DFT results

We ran DFT-r2SCAN on the (1 1 1) face of Hf₂Ru₆C (space group #225) (18.3-Å-thick slab) and found that its near-Fermi-level density of states (DOS, window half-width ≈ 0.2 eV) is 0.974 states/eV per atom.
We ran DFT-PBEsol on Sc5In3N8 (space group Amm2) and found that its calculated width of the largest electronic gap close to EF is 1.087 eV and its calculated energy gap between occupied and unoccupied states is 1.087 eV.
We ran SevenNet-l3i5+D3(BJ) (machine-learned potential) on BaScCuTe₃ (space group #11) and found that its lowest zone-centre optic mode frequency (negative when imaginary) is 26.20 1/cm.
We ran DFT-HSE06 on Ta₅AlSi₂ (space group #140) and found that its near-Fermi-level density of states (DOS, window half-width ≈ 0.4 eV) is 0.196 states/eV per atom, its G_VRH is 149.8 GPa, its Hill-averaged Young's modulus is 366.2 GPa, its elastic stiffness coefficient c11 is 437.2 GPa, its elastic stiffness coefficient c12 is 101.1 GPa and its elastic stiffness coefficient c13 is 125.7 GPa.
When YPdGa (space group #62) is calculated with DFT-PBEsol, the near-Fermi-level density of states (DOS, window half-width ≈ 0.4 eV) is 0.597 states/eV per atom.
We ran PET-MAD-S 1.6 (machine-learned potential) on TiTa₂Mo (space group #71) and found that its mean atomic volume is 17.3 A^3/atom.
We ran DFT (LDA) on a neutral Ca-on-Li antisite in LiCaAs (space group P4/nmm) (24-atom cell) (remark: doubtful: the moment doesn't fit the electron count, so bands are partly filled on this k-mesh) and found that its total magnetic moment per cell is 0.628 μ_B and its largest atomic spin magnetic moment is 0.030 μ_B.
When Si incorporated on the vanadium sublattice in B-vanadium pentoxide (space group #15) (1 of 8 replaced) is calculated with LC-ωPBE, the calculated width of the largest electronic gap close to EF is 8.327 eV, the calculated energy gap between occupied and unoccupied states is 8.327 eV, the total magnetic moment per cell is 1 μ_B and the largest atomic spin magnetic moment is 0.831 μ_B. As measured, undoped V2O5 (Pmmn) has a band gap of 2.3 eV.
When Sn substituting for Bi in a sheet of MgBi2Te4 (1 in 8) is calculated with DFT-r2SCAN (remark: doubtful), the WF is 5.10 eV.
When a neutral Si-site vacancy (site 4 of 8) in Hf₂TiNbSi₈ (space group #6) (24-atom supercell) is calculated with DFT-PBEsol, the near-Fermi-level density of states (DOS, window half-width ≈ 0.4 eV) is 0.302 states/eV per atom.
When the (11-20) surface of Co2NiAl4 (space group R3m) (5.4 Å film) is calculated with DFT-HSE06, the WF is 4.16 eV.
When the (0001) face of Au₆GeBi₂ (space group #164) (12.3-Å-thick slab) is calculated with HSE12, the calculated VBM–CBM gap is 0.00 eV.